| compound | symmetry | method | result |
|---|---|---|---|
| MgPtAl5 | P4/mmm | DFT-r2SCAN | d_NN(Pt–Al) 2.54 Å; Al–Al nearest-neighbor distance 2.85 Å; d_NN(Mg–Al) 2.89 Å |
| Y3AsO7 | Cmcm | r2SCAN shifted to the HSE06 gap | direct absorption onset at α = 1 μm⁻¹ 5.13 eV; calculated onset–gap separation (E_onset − E_gap) 0.53 eV; direct absorption onset at α = 10 μm⁻¹ 5.72 eV; coefficient of direct absorption for 589 nm light 0.00 per μm; η_max of an ideal 0.5 μm thick solar cell (direct transitions only) 0.0 % |
| Sc2Ni2Pd | P4/mbm | DFT-r2SCAN | optical dielectric constant (real part, 633 nm) -7.6; ε″(633 nm) 22 |
| CaLa5Ag6 | Cmmm | DFT-r2SCAN | d_NN(Ca–Ag) 3.26 Å; d_NN(La–Ag) 3.26 Å |
| Ra(HF2)2 | Fddd | DFT-r2SCAN | main component V_zz of the EFG tensor at Ra 4.18 ×10²¹ V/m²; Ra-site field-gradient asymmetry parameter 0.54; main component V_zz of the EFG tensor at H 0.85 ×10²¹ V/m²; H-site field-gradient asymmetry parameter 0.03; magnitude of the H quadrupole coupling constant 0.059 MHz; max. NQR freq. (H) 0.045 MHz |
| Sr2Ni5B4 | C2/m | DFT-r2SCAN | formation enthalpy -0.28 eV per atom |
| AgAuSn4 | I-4m2 | DFT-r2SCAN | average Bader volume per Ag atom 21.6 Å³; average Bader volume per Au atom 25.4 Å³; average Bader volume per Sn atom 24.6 Å³ |
| RbTaCl6 | C2/c | r2SCAN+rVV10 shifted to the HSE06 gap | direct absorption onset at α = 1 μm⁻¹ 4.05 eV; calculated onset–gap separation (E_onset − E_gap) 0.10 eV; direct absorption onset at α = 10 μm⁻¹ 4.15 eV; coefficient of direct absorption for 589 nm light 0.00 per μm; η_max of an ideal 0.5 μm thick solar cell (direct transitions only) 0.0 % |